Simulation summary

Calculations on an O atom (bonded to 2 Ga and 1 Zn; 3.42 Å from the defect) at an O vacancy (charge 0; the missing O was bonded to 2 Ga and 1 Zn; nearest metals Ga at 1.7 Å, Ga at 1.8 Å, Zn at 1.9 Å, Zn at 2.9 Å and Zn at 3.6 Å) in low-density amorphous structure of InGaZnO4 at 5.24 grams per cubic centimetre with r2SCAN (remark: not checked against measurements; a learned potential made the glass; with the core hole its sign may differ) yield an initial-state contribution to the O 1s binding energy shift from the average over O atoms in the defect-free film of 0.04 eV and a ΔEB(O 1s, initial state) with respect to the same site in the defect-free cell of 0.05 eV.